First-principles data

hydroxylated monoclinic HfO2(-111), with 2.3 terminal OH and 2.3 bridging OH per nm², surface O atom (bonded to 2 H and Hf; donating an H bond to Cl; 0.2 Å above the adsorbate-free surface's top heavy atom) beside intact adsorbed BCl3, coverage 0.76 per nm²; PBEsol ΔSCF on r2SCAN+rVV10 geometries (remark: its lab check passed, but had no case like this; a bond of the surface opens); O 1s BE (vs. E_vac of the adsorbate-free surface, one-point calibration to experiment): 539.21 eV; ΔBE(O 1s) vs. the substrate peak: 3.87 eV
a-SiO2 functionalized with OH at 4.1 groups/nm², surface O atom (bonded to Si, and to Si of the adsorbate; 0.4 Å below the adsorbate-free surface's top heavy atom) beside the adsorbed product of the step O-H* + SiH2I2 → O-SiH2I* + HI, adsorbed at an areal density of 0.69/nm²; PBEsol ΔSCF on r2SCAN+rVV10 geometries (remark: its lab check passed, but had no case like this; one small patch, and a learned potential made the glass; the surface is metastable, as it has a lower form; the product may have lower forms); O 1s BE (vs. E_vac of the adsorbate-free surface, one-point calibration to experiment): 538.27 eV; ΔBE(O 1s) vs. the substrate peak: 0.11 eV